Simulation summary

HSE06 predicts that a mercury atom occupying a gallium lattice site (Hg(Ga)) in InGaZnO4 (indium gallium zinc oxide) [P2/m] (ordered-cation model, N↑ − N↓ equivalent to 1 μB at q = 0 and 0 μB at q = -1) (remark: such values missed their lab check) has an emission linewidth at 0 K for electron capture by the 0 charge state of 0.46 eV.